Computed values

Compound & Symmetry & System & Functional & Remark & Result \\
\hline
YMoB$_{4}$ & Pbam, orthorhombic & calculated at 600 K & DFT (r2SCAN) & - & lattice thermal conductivity κ$_{L}$ in the a direction 17 W m-1 K-1; lattice thermal conductivity along [010] 15 W m-1 K-1; c-axis phonon thermal conductivity k$_{ph}$ 19 W m-1 K-1 \\
pyrite-type ZnSe$_{2}$ & - & holes & r2SCAN + spin-orbit coupling & The undoped crystal's own electrons and holes change the coefficient by 10 μV/K or more up to 10¹⁸ per cm³ at 900 K, and the second set's often at heavier doping and lower temperature too. Those values hang on the gap, and on giving electrons and holes the same relaxation time. r2SCAN usually makes a gap too narrow. HSE06 gives these bands a gap of 1.64 eV & thermoelectric power at 900 K and a carrier density of 1e+18 cm⁻³ 624 uV/K; thermoelectric power at 900 K and a carrier density of 1e+19 cm⁻³ 482 uV/K; thermoelectric power at 900 K and a carrier density of 1e+20 cm⁻³ 287 uV/K; thermoelectric power at 900 K and a carrier density of 1e+21 cm⁻³ 111 uV/K \\
alpha-quartz GeO2 & P3121 & O 1s core level & hybrid DFT (HSE06) & - & E$_{B}$ referred to the valence-band maximum (VBM) 527.07 eV \\
Ba$_{2}$ZnBiAs & P2$_{1}$/m, monoclinic & - & r2SCAN + spin-orbit coupling & The undoped crystal's own electrons and holes change the coefficient by 10 μV/K or more up to 10¹⁸ per cm³ at 600 K and up to 10¹⁹ at 900 K, and the second set's often at heavier doping and lower temperature too. Those values hang on the gap, and on giving electrons and holes the same relaxation time. r2SCAN usually makes a gap too narrow. HSE06 gives these bands a gap of 0.57 eV & intrinsic conductivity per unit relaxation time (σ/τ) at T = 300 K 0.0015 ×10¹⁸ per Ω m s; intrinsic conductivity per unit relaxation time (σ/τ) at T = 600 K 0.18 ×10¹⁸ per Ω m s; intrinsic conductivity per unit relaxation time (σ/τ) at T = 900 K 1.1 ×10¹⁸ per Ω m s \\
LiGa(SeO$_{3}$)$_{2}$ & I$\bar{4}$2d, tetragonal & - & DFT (r2SCAN) & - & elastic constant C$_{11}$ 125 GPa; elastic constant C$_{12}$ 26.2 GPa; elastic constant C$_{13}$ 19.5 GPa; elastic constant C$_{33}$ 93.8 GPa; elastic constant C$_{44}$ 21.8 GPa; elastic constant C$_{66}$ 12.0 GPa \\
trigonal Li$_{2}$ZrF$_{6}$ & - & - & DFT (r2SCAN) & - & mean onsite force constant of the lithium atoms 54 N/m; mean onsite force constant of the zirconium atoms 460 N/m; mean onsite force constant of the fluorine atoms 119 N/m \\
YAuGeS3 & Pnma & - & DFT (r2SCAN) & - & centroid of the Y-projected phonon DOS 134 cm^-1; centroid of the Au-projected phonon DOS 69 cm^-1; centroid of the Ge-projected phonon DOS 121 cm^-1; centroid of the S-projected phonon DOS 233 cm^-1 \\
K$_{2}$SnSe$_{3}$ & P$\bar{1}$, triclinic & calculated at 300 K & r2SCAN+rVV10 & - & κ$_{L}$ along a in a single 100 nm grain 0.53 W m-1 K-1; grain-interior phonon thermal conductivity parallel to b at 100 nm grain size 0.51 W m-1 K-1; intragrain lattice thermal conductivity along c for a grain size of 100 nm 0.58 W m-1 K-1 \\
double perovskite Sr$_{2}$MgWO$_{6}$ & I4/m, tetragonal & holes & HSE06 + spin-orbit coupling & - & thermoelectric power at 300 K and a carrier density of 1e+18 cm⁻³ 737 uV/K; thermoelectric power at 300 K and a carrier density of 1e+19 cm⁻³ 538 uV/K; thermoelectric power at 300 K and a carrier density of 1e+20 cm⁻³ 340 uV/K; thermoelectric power at 300 K and a carrier density of 1e+21 cm⁻³ 149 uV/K \\
TiGeTe4 & Cmc21 & - & r2SCAN + spin-orbit coupling & The undoped crystal's own electrons and holes change the coefficient by 10 μV/K or more up to 10¹⁸ per cm³ at 300 K, up to 10¹⁹ at 600 K and up to 10²⁰ at 900 K, and the second set's often at heavier doping and lower temperature too. Those values hang on the gap, and on giving electrons and holes the same relaxation time. r2SCAN usually makes a gap too narrow. HSE06 gives these bands a gap of 0.61 eV & intrinsic conductivity per unit relaxation time (σ/τ) at T = 300 K 0.014 ×10¹⁸ per Ω m s; intrinsic conductivity per unit relaxation time (σ/τ) at T = 600 K 0.42 ×10¹⁸ per Ω m s; intrinsic conductivity per unit relaxation time (σ/τ) at T = 900 K 1.7 ×10¹⁸ per Ω m s \\
Al$_{5}$P$_{3}$Se$_{3}$ & Pmm2, orthorhombic & holes & HSE06 + spin-orbit coupling & - & max. power factor/τ (T = 300 K) 7.8 ×10¹⁰ W/(m K² s); max. power factor/τ (T = 600 K) 16 ×10¹⁰ W/(m K² s); max. power factor/τ (T = 900 K) 21 ×10¹⁰ W/(m K² s) \\
Cs$_{2}$Ag$_{2}$ZrTe$_{4}$ & C222, orthorhombic & - & r2SCAN and r2SCAN+rVV10 & - & refractive index for light polarized along the a axis 2.446; refractive index for polarisation parallel to the b-axis 2.286; refractive index n$_{c}$ (E ∥ c) 2.421 \\
HSO$_{3}$F & P2$_{1}$2$_{1}$2$_{1}$, orthorhombic & - & r2SCAN+rVV10 and r2SCAN & - & maximum longitudinal piezoelectric stress coefficient 0.00 C/m2; maximum d$_{33}$ over all directions 0.2 pC/N; maximum shear piezoelectric charge constant 1.6 pC/N; hydrostatic charge coefficient d$_{h}$ (absolute value) 0.0 pC/N; max. longitudinal piezo voltage constant g 6.0 mV m/N; maximum k_t² 0.0 % \\
Ag2PdSnF8 & P-1 & holes & r2SCAN + spin-orbit coupling & The undoped crystal's own electrons and holes change the coefficient by 10 μV/K or more up to 10¹⁸ per cm³ at 900 K, and the second set's often at heavier doping and lower temperature too. Those values hang on the gap, and on giving electrons and holes the same relaxation time. r2SCAN usually makes a gap too narrow. HSE06 gives these bands a gap of 2.94 eV; The holes are so heavy that they may hop rather than move in bands, which the calculation assumes & thermoelectric power at 900 K and a carrier density of 1e+18 cm⁻³ 526 uV/K; thermoelectric power at 900 K and a carrier density of 1e+19 cm⁻³ 616 uV/K; thermoelectric power at 900 K and a carrier density of 1e+20 cm⁻³ 423 uV/K; thermoelectric power at 900 K and a carrier density of 1e+21 cm⁻³ 220 uV/K \\
Rb$_{2}$Se$_{3}$ & Cmc2$_{1}$, orthorhombic & - & r2SCAN+rVV10 & - & vibrational Helmholtz energy A$_{vib}$ at 50 K 17 meV/atom; vibrational Helmholtz energy A$_{vib}$ at 100 K 8 meV/atom; vibrational Helmholtz energy A$_{vib}$ at 200 K -24 meV/atom; vibrational Helmholtz energy A$_{vib}$ at 298 K -67 meV/atom; vibrational Helmholtz energy A$_{vib}$ at 600 K -246 meV/atom; vibrational Helmholtz energy A$_{vib}$ at 1000 K -542 meV/atom \\
SrCaZnSb$_{2}$ & Cmc2$_{1}$, orthorhombic & holes & r2SCAN + spin-orbit coupling & The undoped crystal's own electrons and holes change the coefficient by 10 μV/K or more up to 10¹⁹ per cm³ at 600 K and up to 10¹⁹ at 900 K, and the second set's often at heavier doping and lower temperature too. Those values, of which some even have their sign reversed, hang on the gap, and on giving electrons and holes the same relaxation time. r2SCAN usually makes a gap too narrow. HSE06 gives these bands a gap of 0.42 eV & max. power factor/τ (T = 300 K) 2.9 ×10¹⁰ W/(m K² s); max. power factor/τ (T = 600 K) 9.6 ×10¹⁰ W/(m K² s); max. power factor/τ (T = 900 K) 17 ×10¹⁰ W/(m K² s) \\